First-principles data

Within LDA, Pb2GeSSe5 (space group P3m1) (on the lattice of Sn2GeSSe5) is found to have a calculated band gap of 0.00 eV.
Within LDA, K₆F₄BrCl (space group C2/m) is found to have a mean atomic volume of 22.4 Å³/atom.
MnO (manganese(II) oxide) (space group P6₃mc) (on the lattice of CdO) was studied in PBEsol+DMFT, where its largest lasting magnetic moment of any d shell in the paramagnetic regime equals 4.883 Bohr magnetons and its largest instantaneous d-shell magnetic moment equals 4.895 Bohr magnetons.
Within r2SCAN+SOC, the Be-Cd-Sn-Bi compound BeCdSn₂Bi₄ (space group I4̄) is found to have a DOS near E_F (about ±0.2 eV) of 0.114 states/eV per atom.
Within r2SCAN+D3(BJ), Ta5Nb3Se4 (space group I4mm) is found to have a calculated band gap of 0.00 eV.
Within optB88-vdW, cubic magnesium peroxide (-4.5% biaxial strain in the (001) plane) is found to have an energy relative to the unstrained structure of 40.16 meV per atom and a ⟨σ_∥⟩ (tension positive) of -15.48 GPa.
Ba₂P (barium phosphide) (space group I4₁/amd) (on the lattice of Sr2P) was studied in GAM, where its DOS near E_F (about ±0.2 eV) equals 0.655 states/eV per atom.
Within SOGGA, the Ca-Pd-Cu compound CaPdCu₂ (space group R3m) is found to have a calculated band gap of 0.00 eV.
Fr2MnI2Cl4 (space group I4/mmm) (+1% biaxial strain in the (001) plane) was studied in r2SCAN+rVV10, where its maximum local spin moment equals 3.489 Bohr magnetons, its energy relative to the unstrained structure equals 0.841 meV per atom and its ⟨σ_∥⟩ (tension positive) equals 0.408 GPa.
Ta₂NbWC₃ (tantalum niobium tungsten carbide) (space group R3m) was studied in r2SCAN, where its formation energy from the elements equals -0.51 eV atom⁻¹.
CsRbV₂N₄ (cesium rubidium vanadium nitride) (space group F4̄3m) (+2% uniaxial strain along [110]) was studied in PET-OMAD-S (machine-learned potential) (remark: without LO-TO splitting), where its maximum zone-center phonon frequency (no LO-TO splitting) equals 1047 cm⁻¹.
Pb3CdTe4 (space group Pmmm) was studied in GFN1-xTB (tight binding), where its mean atomic volume equals 29.8 Å³/atom.
BiSCl (bismuth sulfochloride) (space group P6₃mc) was studied in GW (G0W0 from PBEsol), where its calculated band gap equals 2.29 eV. In experiments on BiSCl (SbSI type, Pnma), the band gap is 1.89 eV.
Ga₂TeS₄ (space group C2/m) was studied in HSE06+D3, where its lowest ω_opt(Γ) (< 0 if imaginary) equals -44.26 cm⁻¹.
Within WC, the Hf-Nb-Au compound Hf₂NbAu (space group P4/mmm) is found to have a DOS near E_F (about ±0.4 eV) of 1.016 states/eV per atom.
Within r2SCAN, Pt2CuZn (space group P4/mmm) is found to have a phonon contribution to the basal-plane electrical resistivity at 300 K of 5.240 uOhm cm, a ρ_ph(300 K) along c of 4.146 uOhm cm, an electron-phonon coupling strength λ of 0.195 and a 300 K electron mean free path of 22.08 nm.